According to DFT-PBEsol, a neutral missing vanadium atom in a sheet of ClOV (24-atom cell, from the pure elements) has a formation energy of 1.7 eV.
According to DFT-PBEsol, ordered Hf<sub>0.5</sub>Ti<sub>0.5</sub>GeSi(110) surface (#22) (4.4 Å film) has a density of states within about 0.2 eV of the Fermi level of 0.616 states/eV per atom.
According to DFT-PBEsol, AsCaFe<sub>2</sub>P(100) surface (#107) (5.8 Å film) (remark: doubtful) has a surface energy of 1.9 J/m².
According to DFT-PBE, a slab cut parallel to the (010) plane of CoCuSi<sub>2</sub> (about 11 Å thick (on the ordered crystal's own axes), with Au for the outermost Cu) has a density of states within about 0.2 eV of the Fermi level of 0.529 states/eV per atom.